1. Na2LaSbTe2S2 (P2/m): HSEsol hole mass (harmonic mean over directions) 0.432 m_e, shear modulus (Hill average) 21.53 GPa, Young's modulus (Hill average) 53.57 GPa, highest zone-centre vibration of the computed cell 231.1 cm⁻¹, Poisson's ratio (Hill average) 0.244, longitudinal speed of sound in a polycrystal 3.731 km/s
2. Zr4S7Se (Cm), 2D sheet, 1L: rVV10 hole mass (harmonic mean over directions) 0.258 m_e
3. Cd4HgS3Se2 (R3m): HLE16 hole mass (harmonic mean over directions) 0.563 m_e
4. Cu3AgHg2Si2S8 (P1): DFT (r2SCAN) (remark: doubtful) hole mass (harmonic mean over directions) 0.588 m_e
5. CsKAc2Cl8 (Imma): DFT (r2SCAN) (remark: doubtful) hole mass (harmonic mean over directions) 5.512 m_e
6. sodium silver chloride Na4AgCl5 (R-3m): DFT (r2SCAN) hole mass (harmonic mean over directions) 2.180 m_e
7. Ga2Al3P4As (Imm2): DFT (PBEsol) hole mass (harmonic mean over directions) 0.266 m_e, shear modulus (Hill average) 46.87 GPa, Young's modulus (Hill average) 118.3 GPa, Poisson's ratio (Hill average) 0.262, Vickers hardness (empirical estimate) 7.077 GPa
8. CaAu2GeS2Se2 (C2): TM hole mass (harmonic mean over directions) 0.697 m_e
9. Al5P4Sb (I-4): r²SCAN+rVV10 hole mass (harmonic mean over directions) 0.351 m_e
10. KRb3Ge2I8 (Amm2): DFT (PBEsol) (remark: doubtful: it relaxed to a cell whose proportions differ from the given one's by over 8%) hole mass (harmonic mean over directions) 0.113 m_e, energy of mixing from Rb2GeI4 and K2GeI4 in the I4/mmm structure 0.490 meV/atom
11. BaCuPS4 (I-4): DFT (r2SCAN) (remark: doubtful) hole mass (harmonic mean over directions) 3.318 m_e
12. BiSb5SeTe8 (Cm): PBEsol+D3(BJ) (remark: doubtful: the gap is so narrow that the bands may be inverted) hole mass (harmonic mean over directions) 0.207 m_e
13. barium copper silver oxide Ba2Cu3AgO4 (C2/m): DFT (r2SCAN) hole mass (harmonic mean over directions) 1.052 m_e, energy of mixing from BaAg2O2 and BaCu2O2 in the I41/amd structure -3.384 meV/atom
14. NbCoSi (F-43m): DFT (r2SCAN) hole mass (harmonic mean over directions) 0.552 m_e, shear modulus (Hill average) 118.0 GPa, Young's modulus (Hill average) 297.3 GPa, elastic constant C11 366.4 GPa, elastic constant C12 127.1 GPa, elastic constant C44 116.8 GPa
15. Y2Sc4AlIn3N10 (C2): DFT (r2SCAN) hole mass (harmonic mean over directions) 0.611 m_e, energy of mixing from YSc2In2N5 and YSc2Al2N5 in the C2/m structure 13.47 meV/atom
16. Hf3Zr2S2Se8 (Cm), 2D sheet, 1L: rVV10 hole mass (harmonic mean over directions) 0.192 m_e
17. MgTe (Cmc21): LAK hole mass (harmonic mean over directions) 0.519 m_e
18. PbGeTeO6 (P312): DFT (PBEsol) hole mass (harmonic mean over directions) 0.652 m_e, shear modulus (Hill average) 50.58 GPa, Young's modulus (Hill average) 131.6 GPa, elastic constant C11 240.7 GPa, elastic constant C12 110.3 GPa
19. AlGaNb2O8 (Cm): AM05 (remark: doubtful) hole mass (harmonic mean over directions) 2.761 m_e
20. Zr3S2Se4 (C2/m): rVV10 hole mass (harmonic mean over directions) 0.399 m_e, shear modulus (Hill average) 22.75 GPa, Young's modulus (Hill average) 56.30 GPa, Poisson's ratio (Hill average) 0.237
21. SnGe4S3Te2 (R3m): DFT (r2SCAN) hole mass (harmonic mean over directions) 0.082 m_e
22. copper molybdenum selenide Cu2MoSe4 (I-42m), 2D sheet, 2-layer: optPBE-vdW hole mass (harmonic mean over directions) 0.534 m_e
23. strontium aluminum gallium arsenide Sr3AlGaAs4 (C2): DFT (PBEsol) hole mass (harmonic mean over directions) 0.230 m_e, energy of mixing from Sr3Ga2As4 and Sr3Al2As4 in the C2/c structure 0.455 meV/atom
24. zirconium tin sulfide ZrSn2S6 (P-31m), 2D sheet, 1L: rVV10 hole mass (harmonic mean over directions) 0.424 m_e